DFT results

Measurements on unstrained CdS (sphalerite, F-43m) find a band gap of 2.4 eV. Calculations on hawleyite (cadmium monosulfide) (uniaxial [111] strain of +2%) with GW (G0W0@LDA) yield a theoretical smallest direct gap of 1.951 eV. Calculations on SnCdSiGeO7 [P1] with PBEsol yield a theoretical smallest direct gap of 2.467 eV. With PBEsol0, we obtain for In2GaAl3As6 [P3m1] a theoretical smallest direct gap of 1.598 eV. Calculations on a sheet of CdCaCl4 with LDA yield a theoretical smallest direct gap of 3.914 eV.